Computed values

According to r²SCAN, Ca4Ga3Al3O12Te in P-43n has a dh of 0.0 pC/N, a largest shear component of the piezoelectric tensor dij of 14.6 pC/N and a maximum thickness-shear electromechanical coupling coefficient k² of 8.4 %.